DFT results

transition-state theory on r²SCAN+rVV10 predicts that the reaction O-AlMeCl* + H2 → O-AlHCl* + CH4 (co-reactant's ligand exchange; following O-H* + AlMe2Cl → O-AlMeCl* + CH4; the grafted Al is bonded to one O and one OH of the surface) on α-cristobalite SiO2(101) surface with 4.9 single silanol groups/nm² (1.63 nm² supercell) (remark: this method missed its lab check on barriers) has a log_10 r for barrier crossing from the gas phase (r in s⁻¹ per unoccupied site, p = 1 Torr, T = 100 °C) of -20.9, a log_10 r for barrier crossing from the gas phase (r in s⁻¹ per unoccupied site, p = 1 Torr, T = 200 °C) of -15.8, a log_10 r for barrier crossing from the gas phase (r in s⁻¹ per unoccupied site, p = 1 Torr, T = 300 °C) of -12.5 and a log_10 r for barrier crossing from the gas phase (r in s⁻¹ per unoccupied site, p = 1 Torr, T = 400 °C) of -10.1.